First-principles data

Task: estimate the GGA-PBE result for SnBi$_{2}$Te$_{4}$ in I$\bar{4}$m2, No. 119 (at p = 1 GPa).
Answer: change in cell volume -2.591 %